transition-state theory on optB88-vdW//r²SCAN+rVV10 (no better than guessing on published processes) run on bare W(110) versus amorphous SiO2 with 4.1 OH per nm², initial uptake of (cyclopentadienyl)tris(dimethylamido)hafnium after the inhibitor benzotriazole (100 Pa; a layer with a one-molecule gap in each cell wherever it stays), precursor at 10 Pa (remark: r2SCAN+rVV10 missed its lab check on sticking probabilities; first steps on ideal surfaces, not a film's selectivity; one patch of a glass that a learned potential made; the slab has a lower form; this approach missed its lab check on selectivity; uptake on SiO2 is rough; uptake on W(110) may be too high) finished: log10 of the uptake rate ratio of W(110) to SiO2 at 150 °C = 0.0, log10 of the uptake rate ratio of W(110) to SiO2 at 250 °C = -0.3, log10 of the uptake rate ratio of W(110) to SiO2 at 350 °C = -1.1